Computed values

Pt₆Cu₅P (space group No. 12); r2SCAN meta-GGA; formation energy: -0.22 eV per atom
cubic Laves phase SrRh₂; r2SCAN meta-GGA; formation energy: -0.28 eV per atom
CaNi₈In₃ (space group No. 160); r2SCAN meta-GGA; formation energy: -0.09 eV per atom
In₃Al₂F₉ (space group No. 167); r2SCAN meta-GGA; formation energy: -2.92 eV per atom
Ag₂In₄Sn (space group No. 8); r2SCAN meta-GGA; formation energy: 0.06 eV per atom
K₂LiAsS₄ (space group No. 70); r²SCAN+rVV10; formation energy: -0.96 eV per atom
C22H16CuN10O6 (space group P-1); r²SCAN+rVV10; formation energy: -0.02 eV per atom
Sr₂CuPtO₆ (space group No. 14); r2SCAN meta-GGA; formation energy: -1.63 eV per atom
Mg3HgPo4 (space group P-43m); r²SCAN+rVV10; formation energy: -0.54 eV per atom
K2CuAuBr6 (space group I4/mmm); r²SCAN+rVV10; formation energy: -0.97 eV per atom
RbSmMo₂O₈ (space group No. 60); r2SCAN meta-GGA; formation energy: -2.63 eV per atom
Cu₂PdGeS₄ (space group No. 121); r2SCAN meta-GGA; formation energy: -0.34 eV per atom
Pu7O12 (space group R-3); r²SCAN+U; formation energy: -3.56 eV per atom
CuSeO4 (space group P-1); r²SCAN+U; formation energy: -0.77 eV per atom [measured: CuSeO4 (phase not stated): formation enthalpy -114.36 kcal/mol (298 K)]
SrPt₂In₂ (space group No. 11); r2SCAN meta-GGA; formation energy: -0.81 eV per atom
InGa4Sn (space group P6/mmm); r2SCAN meta-GGA; formation energy: 0.14 eV per atom
K₃PrPm₂O₆ (space group No. 12); r2SCAN meta-GGA; formation energy: -2.84 eV per atom
RbBrCl (space group No. 139); r²SCAN+rVV10; formation energy: -1.53 eV per atom
Ni₂AlO₂(BO₃) (space group No. 55); r²SCAN+U; formation energy: -2.27 eV per atom
VCrGa (space group No. 12); r2SCAN meta-GGA; formation energy: -0.11 eV per atom
CeMgPdGe₂ (space group No. 119); r2SCAN meta-GGA; formation energy: -0.79 eV per atom
NbMoPt4 (space group Pmmm); r2SCAN meta-GGA; formation energy: -0.58 eV per atom
TlLa(SO4)2 (space group R-3m); r2SCAN meta-GGA; formation energy: -2.08 eV per atom
Y₃ZnGa₃Ge₂ (space group No. 189); r2SCAN meta-GGA; formation energy: -0.68 eV per atom